Calculated properties

| Formula | Case | Functional | Remark | Mean F-Ge ICOHP (added F bonded to 1 Ge) [eV] | Mean F-Ge bond order ICOBI (added F bonded to 1 Ge) |
|---|---|---|---|---|---|
| F-exchanged Ge(100)-(2×1):Cl (one Cl per dimer atom) with 4.7 Cl per nm² converted to F | A = 1.28 nm² per surface cell | r2SCAN+rVV10 | from a provisional projection | -7.09 | 0.70 |